r2SCAN+U predicts that the (0001) face of trigonal InMoO4 (No. 164) (terminated by half a plane of In over O) has an outer atoms move out from slab middle (In) of -0.29 Å. r2SCAN+U gives the (001) face of monoclinic F5FeSr (No. 14) (terminated by F over F and F) an outer atoms move out from slab middle (F) of -0.01 Å. DFT-r2SCAN gives the (101) face of tetragonal La2O10Ti3V (No. 119) (terminated by La over O) a work function of 2.8 eV. r2SCAN+rVV10 with HSE06 band edges gives O-site S in monoclinic C9H5CrNO4 (No. 14) (position 4e, fractional coordinates 0.45, 0.62, 0.05, with the crystal's decomposition phases as atomic reservoirs) (remark: further charges may be stable; Its formation energy is below zero at every Fermi level, so either the crystal takes up this defect in bulk, or a competing phase that would limit it isn't listed) a formation energy with Fermi level in mid gap of -0.33 eV. r2SCAN+U predicts that the (110) face of βII-lithium iron silicate (terminated by Fe over O) has a moment within spheres of topmost atoms (Fe) of 3.29 μB. r2SCAN with HSE06 band edges predicts that Bi-site Co in tetragonal Ag3BiO3 (No. 80) (site 8b, x/a = 0.1, y/b = 0.78, z/c = 0.63) (remark: further charges may be stable) has an emission width at 300 K (hole capture at charge -1) of 0.39 eV. r2SCAN with HSE06 band edges gives a Pb-on-K antisite in rhombohedral potassium hexahydroxoplumbate(IV) (No. 148) (reservoirs: phases into which the host would decompose) (remark: further charges may be stable) a formation energy with Fermi level in mid gap of -0.25 eV. DFT-HSE06 gives Al-site Si paired with Al-site Ge in wurtzite aluminum nitride (No. 186) a net spin moment (charge +2) of 0 μB, a net spin moment (charge 0) of 0 μB and a net spin moment (charge -2) of 0 μB. r2SCAN+U gives the (10-14) surface of rhombohedral La2NiMnO6 (R-3) (ending in 2 O over La2NiMnO2) an outer atoms move out from slab middle (O) of -0.23 Å. DFT-HSE06 gives Al on Sn's site in SnGe3O8 (Immm) (remark: further charges may be stable) a transition level above valence band (0/-1) of 0.60 eV and a transition level below conduction band (0/-1) of 2.70 eV. DFT-r2SCAN gives the (010) face of monoclinic Ba8Mg2Sr (No. 12) (terminated by Ba8Mg2Sr over Ba8Mg2Sr) a surface energy of 0.3 J/m2. DFT-r2SCAN predicts that a self-trapped hole polaron in monoclinic Al2Ge2O7 (No. 15) has a trapping energy of 1.00 eV, a level above valence band of 2.94 eV, a distortion energy of 1.94 eV and a hopping barrier of 0.49 eV. DFT-r2SCAN gives a dilute Zr solute in B2 FeCo (Pm-3m) (remark: it replaces Fe; with a chemical potential of -0.43 eV for the replaced atom) a heat of solution from its element of 0.44 eV. r2SCAN+rVV10 with HSE06 band edges gives Ni on Hg's site in cinnabar (HgS) (P3221) a zero phonon line (hole capture at charge -1) of 1.69 eV, a relaxation energy (hole capture at charge -1) of 0.35 eV, a mean phonon energy (hole capture at charge -1) of 20 meV, a lower bound on the Huang Rhys factor (hole capture at charge -1) of 17.3, a classical barrier to nonradiative capture (hole capture at charge -1) of 1.29 eV and an emission peak if radiative (hole capture at charge -1) of 1.34 eV. DFT-r2SCAN gives the (100) face of Sr-åkermanite (strontium magnesium disilicate) (No. 113) (terminated by O over Sr) an outer atoms move out from slab middle (O) of -0.15 Å. DFT-r2SCAN predicts that a disordered solid solution of Ni3Si0.75Ga0.25 (No. 221) has a mean sizes of spin moments in atomic spheres (Ni) of 0.16 μB.